Simulation summary

[optB88-vdW] BaCaCuBiO₅ in P4mm, #99: highest spin moment of any atom = 0.000 Bohr magnetons